[r²SCAN] Ti2CuSb3 in P-4m2, (110) surface: adsorption energy of F by r2SCAN = -1.294 eV
[r²SCAN] trigonal FeCo6Al5 in P-3m1, No. 164, (11-20) surface, slab: large: adsorption energy of F by r2SCAN = -1.123 eV
[r²SCAN] α-dititanium trioxide, (01-12) surface: adsorption energy of F by r2SCAN = -2.235 eV
[r²SCAN] Zr2InC MAX phase in P63/mmc, (0001) surface: adsorption energy of F by r2SCAN = -3.311 eV